First-principles data

We ran PBE+D3(BJ) on a 2D sheet of PbI2 in #186 (4-layer stack) and found that its mean NN distance is 3.241 Å, its separation of the outermost nuclei along the surface normal is 24.78 Å and its mean interlayer spacing ⟨d⟩ is 6.993 Å. We ran DFT-PBE on the (110) surface of B2 PdCu in Pm-3m (6.4 Å film) and found that its mean NN distance is 2.591 Å, its slab thickness d between the centres of the outermost atoms is 4.220 Å and its minimum atomic pair distance r_min is 2.588 Å. When the (110) surface of Pd2BC2 in I4/mmm (8.2 Å film) is calculated with DFT-PBE, the mean NN distance is 1.714 Å, the slab thickness d between the centres of the outermost atoms is 6.230 Å and the minimum atomic pair distance r_min is 1.470 Å. We ran DFT-PBE on a (11-20)-oriented Pb4SnS5 surface in #166 (film thickness 8.4 Å) and found that its mean NN distance is 2.724 Å, its slab thickness d between the centres of the outermost atoms is 6.579 Å and its minimum atomic pair distance r_min is 2.635 Å. We ran DFT-PBE on a (11-20)-oriented CoFe surface in #187 (film thickness 8.7 Å) and found that its mean NN distance is 2.423 Å, its slab thickness d between the centres of the outermost atoms is 7.751 Å and its minimum atomic pair distance r_min is 2.356 Å. When a (11-20)-oriented Li3Sb surface in #194 (film thickness 6.8 Å) is calculated with DFT (LDA), the mean NN distance is 2.606 Å, the slab thickness d between the centres of the outermost atoms is 4.637 Å and the minimum atomic pair distance r_min is 2.551 Å. We ran DFT-PBE on a (11-20)-oriented TiNbInC surface in #187 (film thickness 7.9 Å) and found that its mean NN distance is 2.313 Å, its slab thickness d between the centres of the outermost atoms is 6.552 Å and its minimum atomic pair distance r_min is 2.037 Å. When a (001)-oriented WGeSi surface in #63 (film thickness 11.5 Å) is calculated with DFT (LDA), the mean NN distance is 2.543 Å, the slab thickness d between the centres of the outermost atoms is 9.631 Å and the minimum atomic pair distance r_min is 2.487 Å. When the (100) surface of ZrTiCoSi2 in I-4m2 (5.6 Å film) is calculated with DFT-PBEsol, the mean NN distance is 2.435 Å, the slab thickness d between the centres of the outermost atoms is 4.463 Å and the minimum atomic pair distance r_min is 2.255 Å. We ran DFT-PBE on a slab cut parallel to the (110) plane of CoGa (≈12 Å thick, Ga → Hf substitution at the outermost Ga sites) and found that its mean NN distance is 2.478 Å, its separation of the outermost nuclei along the surface normal is 10.80 Å and its substituent–host NN distance in the slab is 2.535 Å. We ran DFT-PBE on a slab cut parallel to the (10-10) plane of NbN (≈8 Å thick, Nb → Mo substitution at the outermost Nb sites) and found that its mean NN distance is 2.148 Å, its separation of the outermost nuclei along the surface normal is 6.307 Å and its substituent–host NN distance in the slab is 2.112 Å. When alpha-cristobalite GeO2 in #92 is calculated with DFT-PBE (remark: doubtful), the mean NN distance is 1.765 Å and the average distance d_avg from Ge to the 4 nearest atoms is 1.767 Å. When a (010)-oriented CoNiGe2 surface in #26 (film thickness 11.9 Å) is calculated with DFT-PBE, the mean NN distance is 2.330 Å, the slab thickness d between the centres of the outermost atoms is 10.48 Å and the minimum atomic pair distance r_min is 2.295 Å. We ran rev-vdW-DF2 on a 2D sheet of MnSSe in #10 (1L) and found that its mean NN distance is 2.360 Å, its separation of the outermost nuclei along the surface normal is 3.052 Å, its lattice parameter a is 3.302 Å and its b lattice parameter is 5.791 Å. We ran DFT-PBEsol on a (11-20)-oriented ScAlN2 surface in #156 (film thickness 6.7 Å) and found that its mean NN distance is 1.888 Å, its slab thickness d between the centres of the outermost atoms is 5.223 Å and its minimum atomic pair distance r_min is 1.815 Å. When a (010)-oriented TiTaSi4 surface in #11 (film thickness 5.3 Å) is calculated with DFT (LDA), the mean NN distance is 2.462 Å, the slab thickness d between the centres of the outermost atoms is 3.797 Å and the minimum atomic pair distance r_min is 2.355 Å. When a (11-20)-oriented AuInTe2 surface in #160 (film thickness 9.3 Å) is calculated with DFT-PBE, the mean NN distance is 2.736 Å, the slab thickness d between the centres of the outermost atoms is 8.167 Å and the minimum atomic pair distance r_min is 2.640 Å. When a (110)-oriented rock-salt InSe surface in #225 (film thickness 4.2 Å) is calculated with DFT-PBE, the mean NN distance is 2.783 Å, the slab thickness d between the centres of the outermost atoms is 2.446 Å and the minimum atomic pair distance r_min is 2.783 Å. When the (111) surface of Ni in Fm-3m (22.3 Å film) is calculated with DFT-PBE, the mean NN distance is 2.479 Å, the slab thickness d between the centres of the outermost atoms is 20.25 Å and the minimum atomic pair distance r_min is 2.465 Å. When the (100) surface of TiTaGe2Si2 in C2 (4.3 Å film) is calculated with DFT-PBE, the mean NN distance is 2.603 Å, the slab thickness d between the centres of the outermost atoms is 3.182 Å and the minimum atomic pair distance r_min is 2.565 Å. We ran DFT (LDA) on a (001)-oriented Sr2CuO4 surface in #139 (film thickness 12.1 Å) and found that its mean NN distance is 2.056 Å, its slab thickness d between the centres of the outermost atoms is 9.795 Å and its minimum atomic pair distance r_min is 1.886 Å. When the (10-10) surface of PtSb2 in P-3m1 (6.9 Å film) is calculated with DFT-PBE, the mean NN distance is 2.639 Å, the slab thickness d between the centres of the outermost atoms is 5.568 Å and the minimum atomic pair distance r_min is 2.629 Å. We ran DFT (LDA) on the (110) surface of TaMnIrAl in F-43m (4.3 Å film) (remark: doubtful) and found that its mean NN distance is 2.431 Å, its slab thickness d between the centres of the outermost atoms is 2.324 Å and its minimum atomic pair distance r_min is 2.341 Å. We ran DFT-r2SCAN on the (100) surface of TiSi in Cmmm (5.4 Å film) and found that its mean NN distance is 2.647 Å, its slab thickness d between the centres of the outermost atoms is 3.701 Å and its minimum atomic pair distance r_min is 2.642 Å. When a sheet of In2Te5 in Cmc21 (1 layer) is calculated with PBE+D3(BJ), the mean NN distance is 2.827 Å, the separation of the outermost nuclei along the surface normal is 4.168 Å, the lattice parameter a is 4.313 Å and the b lattice parameter is 16.34 Å. When a (110)-oriented TaNb surface in #221 (film thickness 9.3 Å) is calculated with DFT-PBEsol, the mean NN distance is 2.748 Å, the slab thickness d between the centres of the outermost atoms is 6.794 Å and the minimum atomic pair distance r_min is 2.728 Å. We ran DFT-PBEsol on a (010)-oriented InAlPAs surface in #6 (film thickness 14.3 Å) and found that its mean NN distance is 2.435 Å, its slab thickness d between the centres of the outermost atoms is 12.79 Å and its minimum atomic pair distance r_min is 2.337 Å. We ran DFT-PBEsol on a (110)-oriented RuO2 surface in #141 (film thickness 5.4 Å) and found that its mean NN distance is 1.878 Å, its slab thickness d between the centres of the outermost atoms is 3.809 Å and its minimum atomic pair distance r_min is 1.861 Å. When a (010)-oriented FeNiB surface in #46 (film thickness 5.0 Å) is calculated with DFT-PBEsol, the mean NN distance is 2.003 Å, the slab thickness d between the centres of the outermost atoms is 4.066 Å and the minimum atomic pair distance r_min is 1.944 Å. We ran PBE+D3(BJ) on a 2D sheet of MoSeTe in #6 (2-layer stack) and found that its mean NN distance is 2.603 Å, its separation of the outermost nuclei along the surface normal is 10.40 Å and its mean interlayer spacing ⟨d⟩ is 6.316 Å. When the (11-20) surface of CdZn4S5 in R3m (3.8 Å film) is calculated with DFT-PBEsol, the mean NN distance is 2.260 Å, the slab thickness d between the centres of the outermost atoms is 2.586 Å and the minimum atomic pair distance r_min is 2.236 Å. We ran DFT-PBE on a (10-10)-oriented wurtzite HgS surface in #186 (film thickness 7.4 Å) and found that its mean NN distance is 2.506 Å, its slab thickness d between the centres of the outermost atoms is 5.490 Å and its minimum atomic pair distance r_min is 2.469 Å.